Computed values

Q: What does r2SCAN+rVV10 give for the reaction Ru(acac)2(CO)2 → Ru(acac)2(CO)* + CO (Ru(acac)2(CO)2 = bis(acetylacetonato)dicarbonylruthenium) on model native oxide of Cu: Cu₂O(100), bridging OH coverage 5.6 per nm² (surface cell area 1.43 nm²)?
A: The dTS(Ru–O) of the bond formed in the reaction is 2.77 Å, the Ru–C separation at the saddle point for the bond that breaks is 2.66 Å and the lower limit of the transition-state imaginary frequency is 66 cm^-1.

Q: What does r2SCAN+rVV10 give for the reaction Ru(acac)2(CO)2 → Ru(acac)(CO)2* + acac* (Ru(acac)2(CO)2 = bis(acetylacetonato)dicarbonylruthenium) on clean (110) surface of tungsten (surface cell area 1.48 nm²) (remark: crowded by its periodic images; the saddle covers only part of the step)?
A: The Ru-O interatomic distance at the TS geometry (shorter of two bonds broken in the reaction) is 2.33 Å, the ruthenium–oxygen distance in the transition state for the longer of the two such bonds broken in the reaction is 2.50 Å, the lower limit of the transition-state imaginary frequency is 41 cm^-1 and the zero-point energy difference between the transition state and the separated reactants is -0.26 eV.

Q: What does r2SCAN+rVV10 give for the reaction Ru(tmm)(CO)3 → Ru(tmm)(CO)2* + CO (Ru(tmm)(CO)3 = tricarbonyl(trimethylenemethane)ruthenium) on amorphous Ta₂O₅ with 4.7 OH/nm² (surface cell area 1.27 nm²) (remark: one patch of a glass that a learned potential made; the slab has a lower form)?
A: The dTS(Ru–O) of the bond formed in the reaction is 2.64 Å, the Ru–C separation at the saddle point for the bond that breaks is 2.66 Å and the lower limit of the transition-state imaginary frequency is 129 cm^-1.

Task: estimate the r2SCAN+rVV10 result for the reaction RuCpEt(CO)2 → Ru(C5H5)Et(CO)* + CO (RuCpEt(CO)2 = dicarbonyl(cyclopentadienyl)(ethyl)ruthenium) on β-Si₃N₄(0001) with 6.0 × 10¹⁴ cm⁻² OH and 6.0 × 10¹⁴ cm⁻² NH (surface cell area 1.50 nm²) (remark: the slab has a lower form).
Answer: dTS(Ru–O) of the bond formed in the reaction 2.50 Å, Ru–C separation at the saddle point for the bond that breaks 2.54 Å and lower limit of the transition-state imaginary frequency 99 cm^-1